First-principles data

B4C (Cm), Au interstitial by r²SCAN (remark: this charge state isn't settled) -> distance from the Au atom to its nearest neighbour, B (charge +2) 1.98 Å, distance from the Au atom to its nearest neighbour, B (charge -2) 1.91 Å, distance from the Au atom to its nearest neighbour, B (charge -3) 1.91 Å